Calculated properties

MoTi2FeO7 (space group P-1) by r²SCAN+U → energy of formation -2.6 eV per atom
C15 Rh2Ca by PBE → energy of formation -0.4 eV per atom
AuBiBr6 (space group C2/c) by r²SCAN+rVV10 → energy of formation -0.5 eV per atom
AgLi3C4 (space group C2/m) by r2SCAN → energy of formation 0.2 eV per atom
CsCl-type rubidium iodide by HSE06 → energy of formation -1.6 eV per atom [experiment: RbI (cubic, Fm-3m): formation enthalpy -334 kJ/mol (298 K)]
LiYZrO4 (space group Pca21) by r2SCAN → energy of formation -3.4 eV per atom
Rb2K2PtH4 (space group I4/mmm) by r²SCAN+rVV10 → energy of formation -0.3 eV per atom
Bi2SrTe2S2 (space group R-3m) by r²SCAN+rVV10 → energy of formation -0.9 eV per atom